At the r2SCAN level, Be on Ga's site in zinc-blende GaAs (F-43m) (charge -1, Td symmetry, atom: the defect's Be, with 4 As as neighbours) shows a single-atom (Einstein) wavenumber (stiffest axis, with all other atoms held) of 453 cm-1, a single-atom (Einstein) wavenumber (middle axis, with all other atoms held) of 453 cm-1 and a single-atom (Einstein) wavenumber (softest axis, with all other atoms held) of 453 cm-1.